First-principles data

* Si(111) with a single hydrogen atom chemisorbed on each first-layer silicon atom, etch step (*Si)SiI3 + HF(g) → *SiH + SiI3F(g) (HF breaking the last Si-Si back bond), supercell cross-section 1.15 nm²: r²SCAN+rVV10 length of the new silicon–hydrogen bond in the reaction product 1.50 Å